{"formula": "InNi2La", "sg": "Pmma", "case": "Pb incorporated on the In sublattice, 1 in 8", "xc": "DFT-LDA", "density of states within about 0.4 eV of the Fermi level [states/eV per atom]": 0.683}
{"formula": "Ga3Ag3Ca", "sg": "P2_1/m", "xc": "HSE12s", "density of states within about 0.4 eV of the Fermi level [states/eV per atom]": 0.320}
{"formula": "CuMoTiHf", "sg": "P4mm", "case": "neutral Mo vacancy, 32-atom cell", "xc": "DFT (r2SCAN)", "density of states within about 0.4 eV of the Fermi level [states/eV per atom]": 0.918}
{"formula": "Sn4Au3Ba2Ge", "sg": "P-4m2", "case": "neutral Au vacancy (4-fold site), 30-atom cell", "xc": "r2SCAN+D3(BJ)+SOC", "density of states within about 0.4 eV of the Fermi level [states/eV per atom]": 0.389}
{"formula": "AlTi5", "sg": "Cmmm", "xc": "hybrid DFT (HSE06)", "density of states within about 0.4 eV of the Fermi level [states/eV per atom]": 0.833, "shear modulus (Hill average) [GPa]": 65.60, "Young's modulus (Hill average) [GPa]": 167.0, "Poisson's ratio (Hill average)": 0.273, "longitudinal speed of sound in a polycrystal [km/s]": 6.921, "transverse speed of sound in a polycrystal [km/s]": 3.866}
{"formula": "Ni5Pt6P", "sg": "Immm", "case": "Pd incorporated on the Ni sublattice (site 3 of 3), 10% Pd", "xc": "DFT (r2SCAN)", "density of states within about 0.4 eV of the Fermi level [states/eV per atom]": 0.816, "spin polarisation near the Fermi level [%]": -55.42, "net spin moment of the cell [μB]": 10.72, "largest spin moment on one atom [μB]": 1.095}
{"formula": "SnRhLu", "sg": "P31m", "case": "neutral Lu vacancy, 27-atom cell", "xc": "hybrid DFT (HSE06)", "density of states within about 0.4 eV of the Fermi level [states/eV per atom]": 0.428}
{"formula": "Pt6Fe2V", "sg": "Fmmm", "xc": "DFT (r2SCAN)", "remark": "doubtful", "density of states within about 0.4 eV of the Fermi level [states/eV per atom]": 0.573, "spin polarisation near the Fermi level [%]": -42.05, "largest spin moment on one atom [μB]": 3.332}
{"formula": "Heusler Co2MnSi", "case": "In incorporated on the Mn sublattice, 1 in 8", "xc": "hybrid DFT (HSE06)", "density of states within about 0.4 eV of the Fermi level [states/eV per atom]": 0.279, "spin polarisation near the Fermi level [%]": 11.27, "net spin moment of the cell [μB]": 39.42, "largest spin moment on one atom [μB]": 3.552}
{"formula": "CuCaSrGe2Si", "sg": "Fmmm", "case": "neutral Sr vacancy, 24-atom cell", "xc": "hybrid DFT (HSE06)", "density of states within about 0.4 eV of the Fermi level [states/eV per atom]": 0.248}
{"formula": "Ti2CSi MAX phase", "case": "neutral C on the Si site, 32-atom cell", "xc": "DFT (PBEsol)", "density of states within about 0.4 eV of the Fermi level [states/eV per atom]": 0.402}
{"formula": "cattierite (CoS2)", "case": "neutral Co vacancy, 24-atom cell", "xc": "rSCAN", "density of states within about 0.4 eV of the Fermi level [states/eV per atom]": 0.304, "spin polarisation near the Fermi level [%]": 98.51, "net spin moment of the cell [μB]": 5.001, "largest spin moment on one atom [μB]": 0.843}